Computed values

1. rhombohedral ordered Mg0.5Zn0.5GeO3 [No. 146], neutral Ge monovacancy (V_Ge) (site 1 of 2), supercell size: 40 atoms: PBEsol+D3(BJ) total spin magnetic moment of the cell 4 μB, maximum atom-resolved spin moment 0.559 μB